Computed values

the study of a defect in HSE06 (with r2SCAN+rVV10's lattice and size correction) run on CdGa2SnAs4 (I-42m), Ru on Ga's site finished: depth of the defect donor level from the conduction band edge (HSE06 hybrid functional) = 0.15 eV, deepest defect level from the nearest band edge (HSE06) = 0.15 eV
the study of a defect in HSE06 (with r2SCAN's lattice and size correction) run on wollastonite (CaSiO3) (P-1, No. 2), Cr incorporated on the Si sublattice finished: depth of the defect donor level from the conduction band edge (HSE06 hybrid functional) = 4.86 eV, HSE06 acceptor ionisation energy of the defect, measured from the top of the valence band = 4.22 eV, deepest defect level from the nearest band edge (HSE06) = 2.46 eV
the study of a defect in HSE06 (with r2SCAN+rVV10's lattice and size correction) run on ZrSe2 (P-3m1), W on Zr's site finished: depth of the defect donor level from the conduction band edge (HSE06 hybrid functional) = 0.68 eV, HSE06 acceptor ionisation energy of the defect, measured from the top of the valence band = 0.57 eV, deepest defect level from the nearest band edge (HSE06) = 0.41 eV
the study of a defect in HSE06 (with r2SCAN's lattice and size correction) run on Ti3Sn2O10 (Cmm2), V on Ti's site finished: depth of the defect donor level from the conduction band edge (HSE06 hybrid functional) = 2.20 eV, HSE06 acceptor ionisation energy of the defect, measured from the top of the valence band = 2.29 eV, deepest defect level from the nearest band edge (HSE06) = 1.23 eV
a hydrogen-like model (on r2SCAN's band mass) run on CuIn2AsS2 (I-4m2, No. 119), H interstitial defect (remark: a hydrogen-like estimate) finished: depth of the defect donor level from the conduction band edge (HSE06 hybrid functional) = 0.01 eV, deepest defect level from the nearest band edge (HSE06) = 0.01 eV
the study of a defect in HSE06 (with r2SCAN+rVV10's lattice and size correction) run on Cu2In2Te3S (C2, No. 5), Ni interstitial defect finished: depth of the defect donor level from the conduction band edge (HSE06 hybrid functional) = 0.27 eV, deepest defect level from the nearest band edge (HSE06) = 0.27 eV
the study of a defect in HSE06 (with r2SCAN's lattice and size correction) run on MgZnO2 (P3m1), Ag on Mg's site finished: depth of the defect donor level from the conduction band edge (HSE06 hybrid functional) = 3.08 eV, HSE06 acceptor ionisation energy of the defect, measured from the top of the valence band = 1.45 eV, deepest defect level from the nearest band edge (HSE06) = 1.45 eV
a hydrogen-like model (on r2SCAN's band mass) run on 4H-Ge (P63/mmc, No. 194), substitutional As (remark: a hydrogen-like estimate) finished: depth of the defect donor level from the conduction band edge (HSE06 hybrid functional) = 0.01 eV, deepest defect level from the nearest band edge (HSE06) = 0.01 eV
the study of a defect in HSE06 (with r2SCAN's lattice and size correction) run on Ag2Ga2SeS3 (C2), V on Ga's site finished: depth of the defect donor level from the conduction band edge (HSE06 hybrid functional) = 1.86 eV, HSE06 acceptor ionisation energy of the defect, measured from the top of the valence band = 2.00 eV, deepest defect level from the nearest band edge (HSE06) = 0.20 eV
the study of a defect in HSE06 (with r2SCAN's lattice and size correction) run on CaTiGeO5 (C2/c, No. 15), Br incorporated on the O sublattice finished: depth of the defect donor level from the conduction band edge (HSE06 hybrid functional) = 0.46 eV, HSE06 acceptor ionisation energy of the defect, measured from the top of the valence band = 4.21 eV, deepest defect level from the nearest band edge (HSE06) = 0.46 eV
the study of a defect in HSE06 (with r2SCAN+rVV10's lattice and size correction) run on wurtzite-stannite Ag2HgSnS4, Cl interstitial defect finished: depth of the defect donor level from the conduction band edge (HSE06 hybrid functional) = 0.40 eV, HSE06 acceptor ionisation energy of the defect, measured from the top of the valence band = 0.70 eV, deepest defect level from the nearest band edge (HSE06) = 0.40 eV
the study of a defect in HSE06 (with r2SCAN+rVV10's lattice and size correction) run on CdInPS (R3m, No. 160), Cr incorporated on the In sublattice finished: depth of the defect donor level from the conduction band edge (HSE06 hybrid functional) = 1.13 eV, HSE06 acceptor ionisation energy of the defect, measured from the top of the valence band = 1.08 eV, deepest defect level from the nearest band edge (HSE06) = 0.49 eV
the study of a defect in HSE06 (with r2SCAN's lattice and size correction) run on Al2WO6 (P-31m, No. 162), Cl incorporated on the O sublattice finished: depth of the defect donor level from the conduction band edge (HSE06 hybrid functional) = 0.79 eV, deepest defect level from the nearest band edge (HSE06) = 0.79 eV
the study of a defect in HSE06 (with r2SCAN's lattice and size correction) run on tialite (Al2TiO5), S interstitial defect finished: depth of the defect donor level from the conduction band edge (HSE06 hybrid functional) = 1.87 eV, HSE06 acceptor ionisation energy of the defect, measured from the top of the valence band = 3.66 eV, deepest defect level from the nearest band edge (HSE06) = 1.87 eV
the study of a defect in HSE06 (with r2SCAN+rVV10's lattice and size correction) run on In2AlSb3 (I-4m2, No. 119), Ni interstitial defect finished: depth of the defect donor level from the conduction band edge (HSE06 hybrid functional) = 0.45 eV, deepest defect level from the nearest band edge (HSE06) = 0.45 eV
the study of a defect in HSE06 (with r2SCAN's lattice and size correction) run on SrCaU2O8 (R-3m, No. 166), Lu incorporated on the Ca sublattice finished: depth of the defect donor level from the conduction band edge (HSE06 hybrid functional) = 1.07 eV, deepest defect level from the nearest band edge (HSE06) = 1.07 eV
the study of a defect in HSE06 (with r2SCAN+rVV10's lattice and size correction) run on Sr2OCl2 (Ibam, No. 72), Zr incorporated on the Sr sublattice finished: depth of the defect donor level from the conduction band edge (HSE06 hybrid functional) = 0.70 eV, deepest defect level from the nearest band edge (HSE06) = 1.51 eV
a hydrogen-like model (on r2SCAN+rVV10's band mass) run on HgCdTeS (R3m, No. 160), native Hg interstitial (remark: a hydrogen-like estimate) finished: depth of the defect donor level from the conduction band edge (HSE06 hybrid functional) = 0.01 eV, deepest defect level from the nearest band edge (HSE06) = 0.03 eV
the study of a defect in HSE06 (with r2SCAN's lattice and size correction) run on Er4Zr3O12 (P-1, No. 2), Re incorporated on the Zr sublattice (remark: 4f levels left out) finished: depth of the defect donor level from the conduction band edge (HSE06 hybrid functional) = 3.02 eV, HSE06 acceptor ionisation energy of the defect, measured from the top of the valence band = 4.86 eV, deepest defect level from the nearest band edge (HSE06) = 2.86 eV
the study of a defect in HSE06 (in r2SCAN's lattice) run on MgZnSeS (P3m1, No. 156), vanadium incorporated on the Zn sublattice finished: depth of the defect donor level from the conduction band edge (HSE06 hybrid functional) = 1.54 eV, deepest defect level from the nearest band edge (HSE06) = 1.53 eV
the study of a defect in HSE06 (with r2SCAN's lattice and size correction) run on Sm2As4O9 (P-1, No. 2), C incorporated on the As sublattice (remark: 4f levels left out) finished: depth of the defect donor level from the conduction band edge (HSE06 hybrid functional) = 1.70 eV, HSE06 acceptor ionisation energy of the defect, measured from the top of the valence band = 3.16 eV, deepest defect level from the nearest band edge (HSE06) = 1.70 eV
a hydrogen-like model (on r2SCAN's band mass) run on Ca6SnO8 (Fm-3m, No. 225), Bi incorporated on the Ca sublattice (remark: a hydrogen-like estimate) finished: depth of the defect donor level from the conduction band edge (HSE06 hybrid functional) = 0.05 eV
the study of a defect in HSE06 (with r2SCAN's lattice and size correction) run on AgZn3InS5 (P1, No. 1), F interstitial defect finished: depth of the defect donor level from the conduction band edge (HSE06 hybrid functional) = 1.79 eV, HSE06 acceptor ionisation energy of the defect, measured from the top of the valence band = 0.66 eV, deepest defect level from the nearest band edge (HSE06) = 0.66 eV
the study of a defect in HSE06 (with r2SCAN's lattice and size correction) run on Ag2InBSe4 (I-4, No. 82), Mg interstitial defect finished: depth of the defect donor level from the conduction band edge (HSE06 hybrid functional) = 0.51 eV, deepest defect level from the nearest band edge (HSE06) = 0.51 eV